Simulation summary

At the DFT (PBEsol) level, CdZnGe4O10 in Amm2 (-0.8% biaxial strain in the (001) plane) shows a mean electron mass of 0.21 m_e.
According to DFT (PBEsol), Zn4Te3S in P-43m, cubic ((001) biaxial strain, ε = -2.4%) has a volume of 25.0 Å³/atom.